Simulation summary

Q: What does DFT (PBEsol) give for the (010) surface plane of CN₃Zr₄ (space group C2/m, monoclinic) (4.9 Å thick film)?
A: The average nearest-neighbour interatomic distance is 2.214 Å, the film thickness t from the outermost nuclear positions is 3.314 Å and the shortest interatomic contact is 2.184 Å.